Re (rhenium) (space group P63/mmc, #194), interstitial O (O_i), at 1 bar O2, assuming no compound formation
functional: RPBE on rescaled r2SCAN geometries
remark: the same calculation in r2SCAN missed its lab check on heats of solution
log10 of the oxygen solubility (atoms per host atom) at 100 °C: -13.3
log10 of the oxygen solubility (atoms per host atom) at 400 °C: -9.5
log10 of the oxygen solubility (atoms per host atom) at 800 °C: -7.7

NbC (space group Fm-3m), interstitial O, O takes a site of C and pushes that atom out, under 1 bar each of H2O and H2, if no compound forms
functional: r2SCAN+rVV10 on rescaled r2SCAN geometries
remark: not checked against measurements; the defect's cell may have distorted, which slightly raises its energy
log10 of the oxygen solubility (atoms per host atom) at 100 °C: -48.9
log10 of the oxygen solubility (atoms per host atom) at 400 °C: -27.3
log10 of the oxygen solubility (atoms per host atom) at 800 °C: -17.1

Nb2N (diniobium nitride) (space group P-31m, #162), interstitial O (O_i), p(H2O) = p(H2) = 1 bar, assuming no compound formation
functional: r2SCAN
remark: not checked against measurements; beyond the dilute limit, so only a formal value
log10 of the oxygen solubility (atoms per host atom) at 100 °C: 2.5
log10 of the oxygen solubility (atoms per host atom) at 400 °C: 0.2
log10 of the oxygen solubility (atoms per host atom) at 800 °C: -0.7

HfB2 (hafnium diboride) (space group P6/mmm, #191), interstitial O (O_i), p(H2O) = p(H2) = 1 bar, assuming no compound formation
functional: r2SCAN
remark: not checked against measurements
log10 of the oxygen solubility (atoms per host atom) at 100 °C: -59.1
log10 of the oxygen solubility (atoms per host atom) at 400 °C: -33.8
log10 of the oxygen solubility (atoms per host atom) at 800 °C: -22.0

MoN (molybdenum mononitride) (space group Pnma, #62), interstitial O (O_i), O kicks out one N and occupies its site, H2O and H2 partial pressures of 1 bar each, neglecting compound formation
functional: RPBE on rescaled r2SCAN geometries
remark: not checked against measurements; the defect's cell may have distorted, which slightly raises its energy; the lowest interstitial has a host atom off its site, which may take a high barrier to reach; in the undisturbed crystal it would dissolve less, bind to vacancies much more strongly and perhaps move faster
log10 of the oxygen solubility (atoms per host atom) at 100 °C: -49.5
log10 of the oxygen solubility (atoms per host atom) at 400 °C: -28.3
log10 of the oxygen solubility (atoms per host atom) at 800 °C: -18.3